Computed values

At the DFT (LDA) level, germanium-IV shows a DOS within ~0.2 eV of E_F of 0.189 states/eV per atom.
At the PET-MAD-S 1.6 (machine-learned potential) level, YSc2N3 (I4/mmm) shows a mean atomic volume of 12.5 A^3/atom.